Calculated properties

* W in Im-3m, randomly placed F atoms on W sites, 6.0 per 100 lattice sites: PBEsol (remark: many defects may have changed form on relaxing) typical F–F nearest-neighbor distance 2.49 Å, typical nearest-neighbor distance from F to W 2.17 Å, typical W–W nearest-neighbor distance 2.68 Å